{"compound": "Mo", "space_group": "Im-3m", "system": "F-H complex (off-center substitutional F at the Mo site, interstitial H), supercell with 108 lattice sites", "method": "r2SCAN", "F-H distance (in the most stable configuration found) [Å]": 2.37}